Al₂(HPO₃)₃ in P6₃/m, hexagonal | r²SCAN | bulk modulus B: 38 GPa
NbAuGa in P21/m | r²SCAN | bulk modulus B: 149 GPa
YMo₃B₇ in Pnma, orthorhombic | r²SCAN | bulk modulus B: 264 GPa
CaCu₃Cr₄O₁₂ in Im3̄, cubic | r2SCAN+U | bulk modulus B: 224 GPa
BaPt2S3 in P41212 | r²SCAN | bulk modulus B: 72 GPa
Ta₈Mo in I4/mmm, tetragonal | r²SCAN | bulk modulus B: 210 GPa
ZrNbB₂ in Amm2, orthorhombic | r²SCAN | bulk modulus B: 219 GPa
YWC₂ in Pnma, orthorhombic | r²SCAN | bulk modulus B: 215 GPa